DFT results

Calculations on GaAlBN3 [P3m1] (at 1.5 GPa) with GGA-PBE yield a hole mass (harmonic mean over directions) of 0.677 m_e.